* CdSiAsP in I212121, no. 24: r²SCAN electron effective mass along [010] 0.29 m0, electron effective mass along a 0.30 m0, electron effective mass along [001] 0.51 m0